When triclinic BaTi6O13 (001) (P-1, #2) (terminated by 2 O over Ti, from the bulk band edges) is calculated with hybrid DFT (HSE06), the CBM depth below vacuum is 3.92 eV. When paralstonite Ba0.5Ca0.5CO3 (11-22) (terminated by O over 2 O, O, O and CaC, from the bulk band edges) is calculated with DFT (r2SCAN), the CBM depth below vacuum is 1.20 eV. We ran DFT (r2SCAN) on monoclinic Cu3Sn(PO4)4 (101) (Pm, #6) (terminated by 2 O over O, from the bulk band edges) and found that its CBM depth below vacuum is 7.49 eV. Experimentally, ZnS (phase not stated) has an electron affinity of 3.9 eV (300 K). When hexagonal ZnS (10-10) (P63mc, #186) (terminated by Zn6S6 over Zn7S7, from the bulk band edges) is calculated with DFT (r2SCAN), the CBM depth below vacuum is 3.88 eV. We ran hybrid DFT (HSE06) on orthorhombic Ag2SnSe2S (100) (Cmc21, #36) (terminated by Se over Ag, from the bulk band edges) and found that its CBM depth below vacuum is 5.03 eV. When the (001) surface of BaAs2 (Pc) (ending in Ba over BaAs, from the bulk band edges) is calculated with hybrid DFT (HSE06), the CBM depth below vacuum is 2.58 eV. We ran hybrid DFT (HSE06) on orthorhombic ordered Mg0.25Cd0.75Te (010) (Amm2, #38) (terminated by Cd2Te2 over MgCdTe2, from the bulk band edges) and found that its CBM depth below vacuum is 4.01 eV. When the (110) surface of Pb2CdO2Cl2 (C2/m) (ending in Cl over PbO, from the bulk band edges) is calculated with hybrid DFT (HSE06), the CBM depth below vacuum is 3.63 eV.